Calculated properties

crystal  space group  method  remark  formation energy referenced to the Cmcm phases of Cs2CdPb and Rb2CdPb [meV/atom]
CsRbCdPb  Ama2  PBEsol+D3(BJ)  doubtful: it includes the strain energy of another functional's geometry  3.058